Formula  Symmetry  Theory  Remark  Alloy formation enthalpy from the Amm2 parent compounds MgPb3S3Se and ZnPb3S3Se [meV/atom]
orthorhombic ordered Mg0.5Zn0.5Pb3S3Se  Imm2, no. 44  SevenNet-0 (machine-learned potential)  doubtful: the cell and its end members may not have kept one structure  -0.971